DFT results

Task: estimate the DFT (PBEsol) result for the (110) face of Ta3Re2 (I4/mmm).
Answer: surface energy 3.30 J/m2

Task: estimate the r2SCAN+rVV10 result for the (001) face of La3IrC4 (C2/m).
Answer: surface energy 1.21 J/m2

Q: What does DFT (r2SCAN) give for the (010) surface of Sr15Cu(O2)16 (C2/m)?
A: The surface energy is 1.19 J/m2.

Q: What does DFT (r2SCAN) give for the (010) face of Pb2InTe2I (Cmcm)?
A: The surface energy is 0.09 J/m2.

Q: What does DFT (r2SCAN) give for the (210) face of Zn2Ge3O8 (P4332)?
A: The surface energy is 1.17 J/m2.

Q: What does DFT (r2SCAN) give for the (01-15) face of LiSc3S4 (R-3m)?
A: The surface energy is 0.68 J/m2.

Q: What does DFT (r2SCAN) give for the (0001) face of Zr2Fe3Pd (R-3m)?
A: The surface energy is 2.26 J/m2.

Task: estimate the DFT (r2SCAN) result for the (111) face of Hf5As4 (Cmce).
Answer: surface energy 1.21 J/m2

Q: What does DFT (r2SCAN) give for the (102) face of MnB2 (Pnma)?
A: The surface energy is 2.39 J/m2.

Q: What does r2SCAN+rVV10 give for the (011) face of Cs2Cd3S4 (Ibam)?
A: The surface energy is 0.51 J/m2.

Q: What does DFT (r2SCAN) give for the (10-14) face of Lu2CuAl3 (R-3m)?
A: The surface energy is 1.56 J/m2.

Q: What does DFT (r2SCAN) give for the (101) surface of CuBe3 (P-4m2)?
A: The surface energy is 2.34 J/m2.